Computed values

With r²SCAN + spin-orbit coupling, we obtain for holes in AlGeO3 (P-31m, trigonal) a peak relaxation-time-normalized power factor at room temperature with S at least 100 μV K⁻¹ in absolute value of 5.5 ×10¹⁰ W/(m K² s).